formula	symmetry	system	theory	remark	specific surface energy [J/m^2]
TiMoCo2Ge2	P-42c	(100) surface, no spin	r²SCAN+rVV10	may be polar	2.94